DFT results

compound, symmetry, system, experiment, method, remark, calculated band gap [eV]
Sn₃S₄Se₂, "P3m1, no. 156", -, -, rVV10, -, 0.66
Mg₂TaIn, "P4/mmm, no. 123", at the lattice parameters of Mg₂HfIn, -, DFT (LDA), -, 0.00
InGaAl2N4, R3m, -, -, HSE12s, -, 2.34
Ba₃Au₂Zn₂As₄, "P-3m1, no. 164", uniaxial strain ε = +1.5% along [1-100], -, DFT-HSE06, -, 0.16
HfMo2C2N, P3m1, -, -, optB86b-vdW, -, 0.00
TiNbGe, "P4/nmm, no. 129", -, -, DFT-HSE06, -, 0.00
ScAgS₂, "C2, no. 5", -, -, PBE0, -, 2.62
Y2LuAlO, P4/mmm, at 10 GPa, -, vdW-DF2, -, 0.00
SrCuCl4, I4/mcm, -, -, DFT (LDA), not the ground state, 0.00
ordered Mg₀.₅Zn₀.₅Te, "R3m, no. 160", "under biaxial strain of +1.5% in the (0001) plane, other dimensions fixed", -, DFT-HSE06, -, 2.13
Ta₂O₅, "C2/m, no. 12", under 12 GPa pressure, Ta2O5 (phase not stated) at ambient pressure: band gap = 4.2 eV (300 K), DFT-HSE06, -, 3.68
AlGa₃GeSb₂Te, "Cm, no. 8", -, -, DFT-HSE06, -, 0.90
CGeSi₆, "Amm2, no. 38", -, -, DFT-r2SCAN, -, 0.00
Pt₅Au, "Cmmm, no. 65", -, -, HISS+SOC, -, 0.00
Sc₂SeP, "R3m, no. 160", -, -, DFT-HSE06, -, 0.00
MgAgCu₂, "I4/mmm, no. 139", -, -, DFT (LDA), -, 0.00
KRhF₆, "R-3, no. 148", under 10 GPa pressure, -, PBEsol+DMFT, -, 0.46
double perovskite Sr₂AlTaO₆, -, "under biaxial strain of +3% in the (110) plane, other dimensions fixed", -, DFT-HSE06, -, 4.99
Ir₂RhAl₃, "Cmmm, no. 65", "biaxial ε∥ = +1%, (001) plane", -, DFT-HSE06, -, 0.00
YVN₂, "R-3m, no. 166", at the lattice parameters of YTaN₂, -, r2SCAN+SOC, -, 0.00
TaRu₃, "I4/mmm, no. 139", at the lattice parameters of WRu₃, -, DFT (LDA), -, 0.00
SnSi₅, "I-4m2, no. 119", under 4.5 GPa pressure, -, SCAN0, -, 1.65
Cd2Zn3Se5, I-4m2, -, -, DFT (LDA), -, 0.75
Zr₃Ru₃Ir₃Al₂In, "Imm2, no. 44", -, -, DFT-PBEsol, -, 0.00
Be₂CdZnSe₄, "P3m1, no. 156", -, -, DFT-HSE06, -, 2.30
Ba₂Ta₂O₇, "Imma, no. 74", -, -, DFT-HSE06, -, 4.53
Zn4S2SeTe, Pm, +1.6% uniaxial strain along [100], -, DD-RSH-CAM, -, 2.30
CuInS₂, "P3m1, no. 156", -, CuInS2 (I-42d): band gap = 1.55 eV (bulk), AM05, -, 0.00
AgPtCu, "P4/nmm, no. 129", -, -, DFT-r2SCAN, -, 0.00
L12 MnNi₃, -, "ε = +2% along [110], all other strain components zero", "unstrained MnNi3 (ordered fcc, Pm-3m): band gap = 0 eV (metallic, no gap)", DFT-PBEsol, -, 0.00
Cu₂InAlSe₄, "I-4, no. 82", "biaxial ε∥ = -0.75%, (001) plane", -, DD-PBE0, -, 1.20
NaAsH₂, "Cm, no. 8", -, -, PBEsol+SOC, -, 1.29